Crystal & Symmetry & Case & Method & Remark & Result \\
\hline
O vacancy defect near the interface of an amorphous Al$_{2}$O$_{3}$ film with a β-Ga$_{2}$O$_{3}$(-201) substrate & - & 0.7 Å into the amorphous Al2O3 from interface 2, at a site bonded to 2 Al + 2 Ga, Fermi level at the VBM of β-Ga2O3, against O2 molecules & r²SCAN & one site in one model; a lower structure may be missing; not checked against measurements & formation energy (charge +2) -0.04 eV \\
polar orthorhombic (Pca21) ZrO$_{2}$ with Sc on 3.12% of the cation sites and Ta on 3.12% of the cation sites & - & stress-free, single Zr$_{30}$ScTaO$_{64}$ special quasirandom structure, lowest-barrier path found without constraints for polarization reversal in 32 formula units & LDA & not checked against measurements & switching barrier 33.8 meV per formula unit \\
one O2 molecule on free-standing monolayer 1H-WSe2 with two Se vacancies, one in each face and as close as they can be & - & - & r2SCAN+rVV10 & r2SCAN+rVV10 missed its lab check on the few such cases measured; one such state, which may not be the lowest & energy relative to the free gas (dissociated and chemisorbed) -8.90 eV \\
the gas-phase dissociative electron attachment e⁻ + IrCp(C2H4)(CO) → Ir(C2H4)(CO) + Cp⁻ & - & - & B2GP-PLYP-D3(BJ)//ωB97X-D3(BJ) & not checked against measurements & thermochemical threshold energy at 0 K 2.59 eV \\
AlH(Me-amd) adsorbed on the Al/Co-terminated (110) surface of CoAl & - & Me-amd: N,N'-dimethylacetamidinate & RPBE//rev-vdW-DF2 & the same calculation in rev-vdW-DF2 missed its lab check & formation energy (against Al(s), CH4(g), NH3(g) and H2(g)) 2.67 eV \\
m-HfO$_{2}$ & - & H substituting for O (H$_{O}$), at the 4e position with 3 Hf and 1 O nearest neighbours, average bond length 2.19 Å, under the growth conditions giving the lowest formation energy, Δμ(H) = -0.71 eV, Δμ(O) = -5.59 eV vs. the elemental references & r2SCAN with HSE06 band edges + a polaron self-interaction correction & not checked against measurements & formation energy with Fermi level at valence band top (charge 0) 1.37 eV \\
clean TiN(100) versus amorphous SiO$_{2}$ with a surface OH density of 4.1 per nm² & - & initial uptake of MoOF4 after the inhibitor (dimethylamino)trimethylsilane (100 Pa; a layer with a one-molecule gap in each cell wherever it stays), precursor gas at 10 Pa & transition-state theory on optB88-vdW//r2SCAN+rVV10 (no better than guessing on published processes) & r2SCAN+rVV10 missed its lab check on sticking probabilities; first steps on ideal surfaces, not a film's selectivity; one patch of a glass that a learned potential made; the slab has a lower form; this approach missed its lab check on selectivity & log10 of the uptake rate on TiN(100) over that on SiO2 (250 °C) 5.7 \\
Ru(0001) (clean surface) & - & octylphosphonic acid adsorbed, lateral cell area 1.57 nm², under 10 Pa of gas & transition-state theory on r2SCAN+rVV10 & crowded by its periodic images & log10 of the equilibrium fractional coverage by the intact molecule, ignoring reactions (250 °C) 0.0 \\
amorphous Nb2O5 & - & one He atom, at one cell's bottleneck, in a ring of 6 Nb and 6 O atoms, centred 1.99 Å from the nearest atom of the undisturbed glass, closest contact He to O 2.20 Å, at the transition state & r2SCAN+rVV10 & a learned potential made the glass & harmonic wavenumber of the guest with the glass held still (highest mode) 580 cm-1; harmonic wavenumber of the guest with the glass held still (2nd highest mode) 380 cm-1 \\
P42/nmc Hf$_{0.5}$Zr$_{0.5}$O$_{2}$ containing 6.25 cation% Gd, 6.25 cation% Sc and compensating vacancies on 3.12% of O sites & - & relaxed lattice parameters and positions (zero stress), one Hf$_{14}$Zr$_{14}$Gd$_{2}$Sc$_{2}$O$_{62}$ SQS, no configurational averaging & HSE06 on r2SCAN+rVV10 geometries & not checked against measurements; 4f levels left out & calculated band gap (counting any defect levels) 5.67 eV \\
MgO & - & vacant Mg site (Va$_{Mg}$), charge 0, spin 1, about D4h symmetry, nucleus: O with 5 Mg at 2.01 to 2.06 Å, 3.05 Å from the atom with the most spin, mean of 4 alike & PBEsol on HSE06 geometries & HSE06, which gave the structure, may spread the hole too far & isotropic ¹⁷O hyperfine coupling a -1.83 MHz; axial ¹⁷O hyperfine coupling b (A∥ = a + 2b) 3.69 MHz; net spin on the atom (in its Voronoi cell) 0.096 electrons \\
amorphous phase of In-Ga-Zn-O with 1:1:4 cation stoichiometry & - & O atom (bonded to 1 In and 3 Zn at 1.93 to 2.16 Å), sample 2, generated by quenching, no defect introduced & HSE06 on r2SCAN geometries & such values missed their lab check; a learned potential made the glass & quadrupole coupling C_Q of ¹⁷O -1.97 MHz \\
gaseous MoCl5 in the saturated vapor over solid Mo2Cl10 & - & molecular crystal, space group Pnma, Z = 4 & rev-vdW-DF2 & this method missed its lab check on differences between like compounds; melting and decomposition are ignored; the crystal's vibrations may need more k-points; the crystal's electronic state is unsure; this functional's sublimation energies depend on the pseudopotentials & mole fraction (at the temperature where the vapor pressure is 1 Torr) 1 \\
the aqueous cleavage of the Si-Cl bond of Si(OSiH3)2(OH)-Cl (a cluster model of SiO2 with leftover Cl) by F⁻ & - & 3 further explicit waters, etchant at 1 mol/L, associative path & DLPNO-CCSD(T)/CBS//B3LYP-D4 plus ωB97M-V/SMD solvation & this method missed its lab check & Gibbs energy barrier at 25 °C (largest rise from the reactants or any minimum reached first) 32.2 kJ/mol; log10 of the Eyring rate per bond in s⁻¹ (25 °C, 1 mol/L of etchant) 7.2 \\
amorphous phase of In-Ga-Zn-O with 3:1:2 cation stoichiometry & - & O atom (of a hydroxyl; neighbours In at 2.13 Å (which has 5 O), In at 2.16 Å (6 O); H at 0.973 Å; 0.97 Å from the defect) at interstitial H (charge +1; as a hydroxyl; nearest metals In at 2.6 Å, In at 2.7 Å, Ga at 2.9 Å, In at 3.0 Å and Ga at 3.1 Å), spectral broadening 1 eV, measured ZnO peak used as the energy calibration standard & r2SCAN with a full core hole & such values missed their lab check; a learned potential made the glass & onset of the O K-edge absorption (where the cross-section reaches 0.25 Mb) 533.61 eV; centroid of the O K-edge absorption (over 528 to 548 eV) 539.06 eV; peak energy of the O K-edge absorption (1st of 2 peaks) 536.8 eV; peak energy of the O K-edge absorption (2nd of 2 peaks) 546.6 eV \\
an isolated pair of neutral In and Ba atoms & - & lowest electronic state found, head-on collision, by centre-of-mass energy & scalar-relativistic Hartree-Fock & not checked against measurements & distance of closest approach (at 1 eV) 2.626 Å; distance of closest approach (at 3 eV) 2.365 Å; distance of closest approach (at 10 eV) 1.999 Å; distance of closest approach (at 30 eV) 1.647 Å; distance of closest approach (at 100 eV) 1.287 Å; distance of closest approach (at 300 eV) 1.011 Å \\
Al$_{0.67}$Sc$_{0.33}$N:Hf with compensating cation vacancies, layered hexagonal with the layers fixed flat, cation-site fractions 18.8% Hf and 6.25% vacant & - & relaxed lattice parameters and positions (zero stress), one Al$_{20}$Sc$_{16}$Hf$_{9}$N$_{48}$ SQS, no configurational averaging & HSE06 on r2SCAN+rVV10 geometries & not checked against measurements & highest filled level relative to the wurtzite phase's (aligned at the anions) 0.22 eV; lowest empty level relative to the wurtzite phase's (aligned at the anions) -0.15 eV \\
gaseous IrO2Br⁻ & - & doublet, anion of: bromodioxoiridium & ωB97X-D3(BJ) & - & Hirshfeld charge on the Ir atom 0.16 e; Hirshfeld charge on each O atom -0.42 e; Hirshfeld charge on the Br atom -0.32 e; Hirshfeld spin population on the Ir atom 0.56; Hirshfeld spin population on each O atom 0.23; Hirshfeld spin population on the Br atom -0.01 \\
gaseous AgS & - & name: silver monosulfide & binary-encounter-Bethe (BEB) theory on Hartree-Fock orbitals with an ωB97M-V threshold & not checked against measurements; Hartree-Fock's electronic state may differ from DFT's & electron-impact ionization rate coefficient (Maxwellian electrons, kT = 2 eV) 6.4e-16 m³/s; electron-impact ionization rate coefficient (Maxwellian electrons, kT = 3 eV) 3.9e-15 m³/s; electron-impact ionization rate coefficient (Maxwellian electrons, kT = 5 eV) 1.9e-14 m³/s; electron-impact ionization rate coefficient (Maxwellian electrons, kT = 10 eV) 8e-14 m³/s \\
Cu2O(100) with 5.6 bridging OH per nm² (a model of copper's native oxide) & - & bis(acetylacetonato)dicarbonylruthenium adsorbed, 1.43 nm² cell & r2SCAN+rVV10 & - & change in the cell's dipole moment on adsorption (positive if its positive end points outward) 0.29 e Å; zero-point correction to the adsorption energy 0.03 eV; harmonic entropy of adsorption (250 °C, 1 bar) -217 J/(mol K) \\
gas-phase ion-pair dissociation e⁻ + SiCl$_{3}$I → SiCl$_{2}$I⁺ + Cl⁻ + e⁻ & - & - & B2GP-PLYP-D3(BJ)//ωB97X-D3(BJ) & not checked against measurements & thermochemical threshold energy at 0 K 8.51 eV \\
amorphous SiO2 with 4.1 OH per nm² & - & reaction O-H* + Ru(EtCp)2 → O-Ru(EtCp)* + EtCpH (Ru(EtCp)2 = bis(ethylcyclopentadienyl)ruthenium) at a full inhibitor layer of tris(dimethylamino)(methyl)silane (bound by SiMe(NMe2)3 + H* → SiC5H15N2* + C2H7N; 1.4 per nm²), 1.45 nm² cell & optB88-vdW//r2SCAN+rVV10 & not checked against measurements; one patch of a glass that a learned potential made; the slab has a lower form & transition-state energy (relative to the separated reactants) 1.25 eV; activation barrier (from the adsorbed state) 2.42 eV; reaction energy (from the separated reactants to the adsorbed products) 0.27 eV; reaction energy (from the separated reactants to the separated products) 1.93 eV \\
the gas-phase dissociative ionization e⁻ + POBr3 → PBr3 + O⁺ + 2 e⁻ & - & - & B2GP-PLYP-D3(BJ)//ωB97X-D3(BJ) & not checked against measurements & thermochemical threshold energy at 0 K 18.70 eV \\
D019 Al$_{3}$Y & - & - & r²SCAN & not checked against measurements & product ρλ of resistivity and mean free path (constant mean free path, along a) 26.4 ×10⁻¹⁶ Ω m²; product ρλ of resistivity and mean free path (constant mean free path, along c) 11.0 ×10⁻¹⁶ Ω m²; product ρλ of resistivity and mean free path (constant mean free path, averaged over directions) 18.0 ×10⁻¹⁶ Ω m² \\
the aqueous cleavage of the In-Sb bond of InCl2(H2O)-SbH2 (a cluster model of InSb) by H3PO4 & - & 3 further explicit waters, etchant at 1 mol/L, a path on which the metal first binds the new group & ωB97M-V/SMD//B3LYP-D4 & this method missed its lab check; includes the metal's uptake of water; the metal may hold too few waters & electronic energy of the reactant complex relative to the separated reactants -50.9 kJ/mol; electronic energy of the first transition state relative to the separated reactants (In-O forms) -42.5 kJ/mol; electronic energy of the first intermediate relative to the separated reactants (with the bond whole and a new group other than water on the metal) -71.0 kJ/mol; electronic energy of the second transition state relative to the separated reactants (2 H transfers) 30.8 kJ/mol; electronic energy of the second intermediate relative to the separated reactants (with the bond whole and a new group other than water on the metal) -36.0 kJ/mol; electronic energy of the third transition state relative to the separated reactants (In-Sb breaks) -19.6 kJ/mol \\
polar orthorhombic ZrO$_{2}$ (space group Pca2_1) with compensating V_O on 1.56% of O sites and La on 6.25% of cation sites, the dopants filling adjacent cation planes normal to the b axis in turn & - & uniform switching with interconversion of polar and spacer layers, Zr$_{30}$La$_{2}$O$_{63}$ supercell, no external stress & LDA & not checked against measurements & switching barrier 33.8 meV per formula unit; energy of the reversed state relative to the start, with the dopants left in place 15.8 meV per formula unit; spontaneous polarization (half the charge switched along c) 48.1 μC/cm² \\
self-trapped holes (a peroxide at charge +2) in amorphous In-Ga-Zn oxide (In:Ga:Zn = 2:1:2) & - & on atoms within a few Å of an O site at the top of the valence band, originally bonded to Zn at 1.98 Å, In at 2.13 Å, In at 2.14 Å, Fermi level at the conduction band minimum, against the perfect film & r²SCAN & a learned potential made the glass; not checked against measurements, and a related check on crystals missed; a single hole may be bound too weakly; one site in one model; includes a lasting rearrangement of the glass & formation energy (charge +1) 1.18 eV \\
free-standing ZrO$_{2}$ slab (parent phase: cubic Fm-3m, orientation: (100), cation layers: 4) & - & unpassivated & r2SCAN+rVV10 & not checked against measurements; the film left that phase as it relaxed, and what it became depends on the search & mean cation Bader charge in cation layer 1 (counted from the surface, mean of both faces) 2.60 e; mean cation Bader charge in cation layer 2 (counted from the surface, mean of both faces) 2.67 e \\
fluorite-type H$_{2}$Sc & Fm-3m & r2SCAN-optimized geometry & GGA-PBEsol & - & product ρλ of resistivity and mean free path (constant mean free path) 12.6 ×10⁻¹⁶ Ω m² \\
hydrogenated amorphous silicon carbonitride (SiCN:H) with 39% H (modelled as Si36N22C28H54) & - & reaction Si-H + HF → Si-F + H2 of one molecule with one Si-H bond, at one 1.47 Å bond picked as typical, with the attacked Si bonded to 1 H and 3 N, and the leaving H to 1 Si, in the product & r2SCAN+rVV10 & the glass is a bond-switching model & Bader charge of the attacked Si 3.14 e; Bader charge of the molecule's F -0.86 e \\
BaPd$_{2}$Sb$_{2}$ & I4/mmm & r2SCAN-optimized geometry & LAK & without dispersion, so weakly bound layers or chains may lie too far apart & product ρλ of resistivity and mean free path (constant mean free path, along a) 17.9 ×10⁻¹⁶ Ω m²; product ρλ of resistivity and mean free path (constant mean free path, along c) 12.8 ×10⁻¹⁶ Ω m²; product ρλ of resistivity and mean free path (constant mean free path, from the conductivity's mean over directions) 15.8 ×10⁻¹⁶ Ω m² \\
SiF* → F* + Si* step on silicon-terminated TaSi$_{2}$(10-12) & - & - & RPBE//rev-vdW-DF2 & not checked against measurements & reaction energy (each species adsorbed separately) 0.13 eV \\